Simulation summary

## Y2Ga4ScAlN8 [Amm2]
HSE06 results
calculated direct gap Eg,dir: 3.058 eV
median optical excitation energy: 7.317 eV

## monoclinic Al2Ga2S5Se [C2], under biaxial strain of +1.5% in the (001) plane, other dimensions fixed
PBEsol results
direction-averaged hole mass mh (harmonic mean): 0.630 m₀
mean in-plane stress σ∥ (positive = tensile): 3.246 GPa

## Ag8Zr [I4/mmm]
HSE06 results
calculated electronic band gap: 0.00 eV

## 2H-tungsten(IV) selenide
HSE06+BSE results
median optical excitation energy: 3.907 eV

## orthorhombic Sc3GaAlSb5 [Imm2]
PET-MAD-S 1.6 (machine-learned potential) results
min. optical phonon freq. at Γ (imag. as negative): 25.12 cm⁻¹

## tetragonal AgCuHgSnTe4 [I-4], uniaxially strained by +1.5% along [100]
BEEF-vdW results
E_strained − E_unstrained: 0.548 meV per atom
uniaxial stress (+ tensile, − compressive): 0.354 GPa

## Sr3Pb3N2Bi2 [P-3m1]
B3LYP results
remark: doubtful
calculated electronic band gap: 0.65 eV

## Hf4Se3Te5, sheet, +1.5% biaxial strain in its plane
rev-vdW-DF2 results
remark: doubtful
valence band maximum below the vacuum level: 5.00 eV